We ran r²SCAN+rVV10 on polar orthorhombic (Pca21) ZrO2 with Sr on 6.25% of the cation sites and Ta on 12.5% of the cation sites (stress-free, Zr26Ta4Sr2O64 SQS supercell, one configuration) and found that its effective coordination number around Ta is 6.4, its mean bond length around Ta is 2.038 angstrom, its effective coordination number around Zr is 6.6, its mean bond length around Zr is 2.142 angstrom, its effective coordination number around Sr is 6.9 and its mean bond length around Sr is 2.398 angstrom.
We ran r²SCAN+rVV10 on (Sr, Ta)-codoped t-Hf0.5Zr0.5O2 (P42/nmc) with dopants on 3.12% and 6.25% of cation sites, respectively (stress-free, Zr15Hf14Ta2SrO64 SQS supercell, one configuration) (remark: the tetragonal cell is distorted, and is tetragonal only on average) and found that its effective coordination number around Ta is 5.5, its mean bond length around Ta is 1.974 angstrom, its effective coordination number around Hf is 6.7, its mean bond length around Hf is 2.135 angstrom, its effective coordination number around Zr is 6.9 and its mean bond length around Zr is 2.159 angstrom.
We ran r²SCAN+rVV10 on antipolar orthorhombic (Pbca) Hf0.5Zr0.5O2 with Y on 6.25% of the cation sites and Ta on 6.25% of the cation sites (clamped to the polar phase's (001) plane at 0% biaxial strain, in its own lowest orientation, one quasi-random Hf14Zr14Y2Ta2O64 cell) and found that its effective coordination number around Ta is 6.8, its mean bond length around Ta is 2.052 angstrom, its effective coordination number around O is 3.4 and its mean bond length around O is 2.136 angstrom.
We ran r²SCAN+rVV10 on (Ba, Ta)-codoped t-HfO2 (P42/nmc) with dopants on 6.25% and 12.5% of cation sites, respectively (stress-free, Hf26Ta4Ba2O64 SQS supercell, one configuration) (remark: the tetragonal cell is distorted, and is tetragonal only on average) and found that its effective coordination number around Ta is 5.9, its mean bond length around Ta is 2.007 angstrom, its effective coordination number around Hf is 6.4, its mean bond length around Hf is 2.127 angstrom, its effective coordination number around Ba is 7.9 and its mean bond length around Ba is 2.568 angstrom.
When polar orthorhombic (Pca21) Hf0.5Zr0.5O2 with La on 6.25% of the cation sites and Ta on 6.25% of the cation sites (-2% biaxial strain relative to the polar phase's (001) plane, lowest-energy orientation for this phase, one Hf14Zr14La2Ta2O64 SQS cell) is calculated with r²SCAN+rVV10, the effective coordination number around Ta is 6.5, the mean bond length around Ta is 2.043 angstrom, the effective coordination number around O is 3.3 and the mean bond length around O is 2.135 angstrom.